Calculations on gaseous SbCl (name: antimony monochloride) with binary-encounter-Bethe (BEB) theory on G0W0 levels//ωB97X-D3(BJ) (remark: not checked against measurements) yield a total cross section for ionization by electron impact at 70 eV of 8.47 Å², a total cross section for ionization by electron impact at 100 eV of 7.76 Å², a total cross section for ionization by electron impact at 200 eV of 5.65 Å², a total cross section for ionization by electron impact at 500 eV of 3.10 Å² and a total cross section for ionization by electron impact at 1000 eV of 1.82 Å².

With binary-encounter-Bethe (BEB) theory on G0W0 levels//ωB97X-D3(BJ), we obtain for gaseous Ru(allyl)Cl(CO) (name: (allyl)(carbonyl)chlororuthenium) (remark: not checked against measurements) a total cross section for ionization by electron impact at 70 eV of 20.4 Å², a total cross section for ionization by electron impact at 100 eV of 20.0 Å², a total cross section for ionization by electron impact at 200 eV of 16.0 Å², a total cross section for ionization by electron impact at 500 eV of 9.50 Å² and a total cross section for ionization by electron impact at 1000 eV of 5.78 Å².

Calculations on gaseous FeF (name: iron monofluoride) with binary-encounter-Bethe (BEB) theory on G0W0 levels//ωB97X-D3(BJ) (remark: not checked against measurements; a ground state's spin is unsure) yield a total cross section for ionization by electron impact at 70 eV of 4.99 Å², a total cross section for ionization by electron impact at 100 eV of 5.13 Å², a total cross section for ionization by electron impact at 200 eV of 4.61 Å², a total cross section for ionization by electron impact at 500 eV of 3.10 Å² and a total cross section for ionization by electron impact at 1000 eV of 2.00 Å².

With binary-encounter-Bethe (BEB) theory on G0W0 levels//ωB97X-D3(BJ), we obtain for gaseous ZrMe4 (name: tetramethylzirconium) (remark: not checked against measurements) a total cross section for ionization by electron impact at 70 eV of 19.2 Å², a total cross section for ionization by electron impact at 100 eV of 18.4 Å², a total cross section for ionization by electron impact at 200 eV of 14.2 Å², a total cross section for ionization by electron impact at 500 eV of 8.16 Å² and a total cross section for ionization by electron impact at 1000 eV of 4.91 Å².

Calculations on gaseous SnCl2(NHMe2) (name: dichloro(dimethylamine)tin) with binary-encounter-Bethe (BEB) theory on G0W0 levels//ωB97X-D3(BJ) (remark: not checked against measurements) yield a total cross section for ionization by electron impact at 70 eV of 20.1 Å², a total cross section for ionization by electron impact at 100 eV of 19.1 Å², a total cross section for ionization by electron impact at 200 eV of 14.6 Å², a total cross section for ionization by electron impact at 500 eV of 8.30 Å² and a total cross section for ionization by electron impact at 1000 eV of 4.96 Å².

With binary-encounter-Bethe (BEB) theory on G0W0 levels//ωB97X-D3(BJ), we obtain for gaseous SnH2I2 (name: dihydridodiiodotin) (remark: not checked against measurements) a total cross section for ionization by electron impact at 70 eV of 15.6 Å², a total cross section for ionization by electron impact at 100 eV of 14.1 Å², a total cross section for ionization by electron impact at 200 eV of 10.1 Å², a total cross section for ionization by electron impact at 500 eV of 5.45 Å² and a total cross section for ionization by electron impact at 1000 eV of 3.19 Å².

With binary-encounter-Bethe (BEB) theory on G0W0 levels//ωB97X-D3(BJ), we obtain for gaseous Si(SiMe3)F2 (name: difluoro(trimethylsilyl)silicon) (remark: not checked against measurements) a total cross section for ionization by electron impact at 70 eV of 17.6 Å², a total cross section for ionization by electron impact at 100 eV of 17.3 Å², a total cross section for ionization by electron impact at 200 eV of 13.9 Å², a total cross section for ionization by electron impact at 500 eV of 8.28 Å² and a total cross section for ionization by electron impact at 1000 eV of 5.04 Å².

Calculations on gaseous SbCl3(SMe2) (name: trichloro(dimethyl sulfide)antimony) with binary-encounter-Bethe (BEB) theory on G0W0 levels//ωB97X-D3(BJ) (remark: not checked against measurements) yield a total cross section for ionization by electron impact at 70 eV of 25.4 Å², a total cross section for ionization by electron impact at 100 eV of 24.0 Å², a total cross section for ionization by electron impact at 200 eV of 18.2 Å², a total cross section for ionization by electron impact at 500 eV of 10.3 Å² and a total cross section for ionization by electron impact at 1000 eV of 6.12 Å².